Simulation summary

According to r²SCAN, the H$_{\mathrm{i}}$-V$_{\mathrm{Ge}}$ complex in rutile germanium dioxide (P4$_{2}$/mnm) (most stable configuration of each charge state) (remark: not checked against measurements) has a V$_{rel}$ (q = -3, E$_{F}$ = VBM) of 7.5 Å³, a ΔV$_{rel}$ (q = -3, E$_{F}$ = E$_{C}$) of -17.1 Å³, a sensitivity of the defect formation energy to biaxial tensile strain in the (001) plane, charge state -3, electron chemical potential at the VBM of -226 meV/% and a strain derivative of the defect formation energy under uniaxial tension along [100], charge state -3, Fermi level at the VBM of -60 meV/%.

At the HSE level, the V$_{\mathrm{O}}$-F$_{\mathrm{O}}$ complex in monoclinic gallium oxide (most stable configuration of each charge state) (remark: not checked against measurements) shows a V$_{rel}$ (q = +1, E$_{F}$ = VBM) of -1.7 Å³, a ΔV$_{rel}$ (q = +1, E$_{F}$ = E$_{C}$) of 5.7 Å³, a sensitivity of the defect formation energy to biaxial tensile strain in the (001) plane, charge state +1, electron chemical potential at the VBM of 88 meV/% and a strain derivative of the defect formation energy under uniaxial tension along [100], charge state +1, Fermi level at the VBM of -35 meV/%.

At the r²SCAN level, P on Si's site next to interstitial H in 4H-SiC (P63mc) (in its lowest form at each charge) (remark: not checked against measurements) shows a relaxation volume in charge state 0 of 0.3 Å³, a slope of the defect formation energy versus biaxial strain in the (001) plane (tensile positive) for charge state 0 of 11 meV/%, a lowest slope of formation energy vs. tensile strain among defect orientations, uniaxial stress along [100], charge 0 of -4 meV/% and a highest slope of formation energy vs. tensile strain among defect orientations, uniaxial stress along [100], charge 0 of 9 meV/%.

At the r²SCAN level, B$_{\mathrm{i}}$ in RuSi (ruthenium monosilicide) (Pm-3m) (energetically preferred site, B with 2 Si and 4 Ru neighbors) (remark: rough, from a coarse k-mesh) shows a V$_{rel}$ of 12.0 Å³.

At the RPBE level, V$_{\mathrm{Ti}}$ in TiN (titanium nitride) (remark: not checked against measurements) shows a V$_{rel}$ of -3.2 Å³, a formation energy sensitivity to equibiaxial tensile strain in the (001) plane, ∂E$_{form}$/∂ε of 81 meV/% and a dE_f/dε (uniaxial stress ∥ [100], tensile ε > 0) of 33 meV/%.

According to HSE, V$_{\mathrm{O}}$ in Cu$_{2}$O (cuprous oxide) (Pn-3m) (most stable configuration of each charge state) (remark: not checked against measurements) has a relaxation volume in charge state 0 of -18.2 Å³, a slope of the defect formation energy versus biaxial strain in the (001) plane (tensile positive) for charge state 0 of 39 meV/% and a slope of defect formation energy vs. axial tensile strain, uniaxial stress in the [110] direction, q = 0 of 13 meV/%.

At the r²SCAN level, H$_{\mathrm{i}}$ in Ag (silver) (Fm-3m) (energetically preferred site, H with 6 neighboring Ag) (remark: rough, from a coarse k-mesh) shows a V$_{rel}$ of 0.6 Å³.

According to r²SCAN, O on N's site in Si2N2O (Cmc21) (in its lowest form at each charge) (remark: not checked against measurements) has a V$_{rel}$ (q = -1, E$_{F}$ = VBM) of 2.4 Å³, a ΔV$_{rel}$ (q = -1, E$_{F}$ = E$_{C}$) of -8.2 Å³, a sensitivity of the defect formation energy to biaxial tensile strain in the (001) plane, charge state -1, electron chemical potential at the VBM of -137 meV/% and a strain derivative of the defect formation energy under uniaxial tension along [100], charge state -1, Fermi level at the VBM of -51 meV/%.